Simulation summary

Within DFT-r2SCAN, Bi2Mn2Ba [P-3m1, No. 164] (remark: not the ground state) is found to have a volume of 33 Å^3/atom.
Al2GaIn2N5 [R3m, No. 160] (uniaxially strained by +1% along [1-100]) was studied in DFT-PBEsol (remark: doubtful), where its orientationally averaged electronic relative permittivity ε_r,∞ equals 6.494 and its n_avg (long-wavelength limit, mean over directions) equals 2.548.
Within DFT-HSE06, monoclinic BaCO3 [P2_1/m, No. 11] is found to have a theoretical E_gap of 6.3 eV.
Within DFT-r2SCAN, Zn4SSe2Te [I-42m, No. 121] is found to have a theoretical E_g (direct) of 1.884 eV.
ZrSeTe [P-3m1, No. 164] was studied in r2SCAN+D3(BJ), where its density of electronic states g(E) within roughly 0.2 eV on either side of the Fermi level equals 0.223 states/eV per atom.
Within DFT-PBEsol, Li2CdI4 [P-42m] is found to have a B_0 of 12 GPa.
Within DFT-r2SCAN, ZnMg3Ge2O8 [R-3m, No. 166] (remark: doubtful) is found to have a directionally averaged hole effective mass (harmonic mean) of 1.423 m_0.
Ca3MgO4 [Cmmm] was studied in DFT-HSE06, where its theoretical E_g (direct) equals 5.622 eV.
Within r2SCAN+D3(BJ), TeS2 [C2, No. 5] (remark: doubtful: it relaxed to a cell whose proportions differ from the given one's by over 8%) is found to have a volume of 27 Å^3/atom.
Within r2SCAN+D3(BJ), GaAlO3 [R3m] (at 0.5 GPa) (remark: doubtful: it relaxed to a cell whose proportions differ from the given one's by over 8%) is found to have a lowest zone-center optical phonon frequency (negative if imaginary) of 153.0 cm⁻¹, a lattice thermal conductivity at 300 K, averaged over x, y and z of 6.043 W/mK, a lattice thermal conductivity perpendicular to the c axis at 300 K of 5.685 W/mK, a c-axis lattice thermal conductivity at 300 K of 6.759 W/mK and a κ_l,avg (300 K, no isotope scattering) of 6.060 W/mK.
Within DFT-HSE06, CaCu2Sn [R-3m] is found to have an elastic stiffness coefficient c33 of 53.61 GPa, an elastic stiffness coefficient c44 of 18.65 GPa, a polycrystalline Poisson's ratio ν (Hill average) of 0.259, an aggregate compressional wave velocity V_P of 3.973 km/s, a polycrystalline shear wave velocity of 2.265 km/s and an elastic-constant Debye temperature T_D of 271.0 K.
AlPS4 [I-4, No. 82] was studied in DFT (LDA), where its G_Hill equals 19.07 GPa, its isotropic Young's modulus in the Voigt–Reuss–Hill (VRH) scheme equals 47.50 GPa, its elastic stiffness coefficient c11 equals 54.89 GPa, its elastic stiffness coefficient c12 equals 4.54 GPa and its elastic stiffness coefficient c13 equals 31.36 GPa.
Ni3La2Ge [P-6m2, No. 187] (-1% isotropic strain within the (0001) plane) was studied in DFT-r2SCAN (remark: without LO-TO splitting), where its highest phonon wavenumber at q = 0 (without LO–TO splitting) equals 254 cm⁻¹.
Within DFT-r2SCAN, Sn2SeS3 [R-3m, No. 166] is found to have a formation energy from the elements of -0.5 eV/atom.
Within DFT (LDA), FeS [P4/nmm, No. 129] (uniaxially strained by -1% along [100]) is found to have a lowest zone-center optical phonon frequency (negative if imaginary) of 259.7 cm⁻¹.
Ga2Li2ScCa [P-3m1, No. 164] (+4.5% isotropic strain within the (0001) plane) was studied in DFT-HSE06, where its lowest zone-center optical phonon frequency (negative if imaginary) equals 59.03 cm⁻¹.
Pt2Sn3S8Se2 [P3m1, No. 156] (uniaxially strained by -0.5% along [11-20]) was studied in HSE06+D3(BJ), where its theoretical E_g (direct) equals 2.122 eV, its strain energy equals 0.235 meV per atom and its axial stress under uniaxial loading (tensile positive) equals -0.744 GPa.
Within AM05, InZnAgMn [P4mm, No. 99] (uniaxially strained by -1.5% along [110]) is found to have a volume of 16 Å^3/atom.
Within DFT-r2SCAN, Zn7Se4S2Te [Cm, No. 8] ([001], [010] shear strain component = +5.4%) is found to have a strain energy of 8.634 meV per atom and a shearing stress of 2.273 GPa.
Within PET-OMat-S (machine-learned potential), Al8NiCu3 [Pm-3m, No. 221] is found to have a G_Hill of 39.49 GPa, an isotropic Young's modulus in the Voigt–Reuss–Hill (VRH) scheme of 103.8 GPa, an elastic stiffness coefficient c11 of 139.6 GPa, an elastic stiffness coefficient c12 of 69.70 GPa, an elastic stiffness coefficient c44 of 42.87 GPa and a polycrystalline Poisson's ratio ν (Hill average) of 0.314.
PdV2N [P6_3/mmc, No. 194] was studied in MS2, where its theoretical E_gap equals 0.0 eV.
Within DFT-HSE06, KCsAsH [P3m1, No. 156] is found to have a crystallographic density D_x of 2.970 g/cc, a mean nearest-neighbour distance of 2.501 Å, an a-axis length of 5.671 Å and an average first-shell bond length around the As site of 1.553 Å.
Within r2SCAN+D3(BJ)-ATM, Sr2RaSe3 [P-3m1, No. 164] is found to have a m_e* of 0.41 m_0.
Within DFT-HSE06, A15 W (uniaxially strained by +0.5% along [110]) is found to have a density of electronic states g(E) within roughly 0.2 eV on either side of the Fermi level of 0.261 states/eV per atom, a strain energy of 0.393 meV per atom and an axial stress under uniaxial loading (tensile positive) of 1.622 GPa.